Calculated properties

* Ti3Ir3Al2 in P4/mmm, no. 123, double counting: fixed, bands: r2scan, kelvin: 600: r²SCAN+DMFT at 600 K with a fixed double counting, paramagnetic paramagnet's gap by DMFT 0.0 eV, mass enhancement by DMFT 1.18, electronic heat capacity coefficient γ by DMFT, per formula unit 12.3 mJ/(mol K²), lasting local moment by DMFT 0.27 μB, instantaneous local moment by DMFT 1.639 μB